First-principles data

HSE06 hybrid DFT gives hexagonal Mn3 Pb1 [P6₃/mmc] (at p = 2 GPa) a density of states within about 0.2 eV of the Fermi level of 0.428 states/eV per atom, a spin polarisation near the Fermi level of -42.75 % and a largest spin moment on one atom of 4.331 μB. DFT (PBEsol) gives VFeCoNi [Pmmm] (at 3 GPa) (remark: doubtful) a lattice constant a of 3.518 Å, a lattice constant b of 3.448 Å, a lattice constant c of 3.500 Å, a density of 8.776 g/cm³, a mean distance to the nearest neighbour of 2.457 Å and a mean distance from the V site to its 12 nearest neighbours of 2.467 Å. SevenNet-0 (machine-learned potential) predicts that tetragonal In1 Mn1 Pd6 [P4/mmm] has an energy of formation of -0.34 eV per atom. HSE06 hybrid DFT gives tetragonal Ge2 V1 [I4/mmm] a bulk modulus of 155 GPa.